Simulation summary

Calculations on an unsupported 8-cation-layer (011) slab cleaved from ferroelectric o-Hf0.5Zr0.5O2 (Pca21) (polar axis c, Hf and Zr in alternate planes, with 1 H2O taken up on each face per 37 Å² cell) with r2SCAN+rVV10 (remark: not checked against measurements; the bare film is only metastable; it may have no barrier to the lower form; sensitive to the arrangement of H; only metastable) yield a change in ionisation energy from the bare film (from the bulk band edge, mean of both faces) of 0.70 eV.
With one-shot HSE06 on r2SCAN+rVV10 orbitals and geometries, we obtain for a (001)-cut slab of θ-Al2O3 (C2/m) with 6 cationic layers and vacuum on both sides (indexed on a 11.8 × 2.9 × 5.6 Å cell, 2×1 cell, with 2 × (O replaced by NH) on each face per 34 Å² cell) (remark: not checked against measurements; sensitive to the arrangement of H) a change in ionisation energy from the bare film (from the bulk band edge, mean of both faces) of -3.25 eV.
Calculations on an unsupported 8-cation-layer ZrO2 (112) slab cleaved from the tetragonal P42/nmc phase (indexed on a 3.6 × 3.6 × 5.2 Å cell, with 3 × (O replaced by NH) on each face per 37 Å² cell) with r2SCAN+rVV10 (remark: not checked against measurements; the bare film is only metastable; sensitive to the arrangement of H) yield a change in ionisation energy from the bare film (from the bulk band edge, mean of both faces) of -1.52 eV.
With r2SCAN+rVV10, we obtain for an M-phase (P21/c) HfO2 (011) film with 8 layers of metal ions and vacuum on both sides (with 5 H2O taken up on each face per 37 Å² cell) (remark: not checked against measurements; some molecules are loosely bound and turn easily; sensitive to the arrangement of H) a change in ionisation energy from the bare film (from the bulk band edge, mean of both faces) of -0.58 eV.